DFT results

* orthorhombic AuCuPd2Sc2 (No. 38): DFT (r2SCAN) ρ 9.284 g/cm^3, mean nearest-neighbour distance 2.762 Å, lattice parameter along the a axis 4.818 Å, lattice parameter b 4.844 Å, unit-cell parameter c 8.633 Å, average Cu-site bond length (10 nearest neighbors) 2.825 Å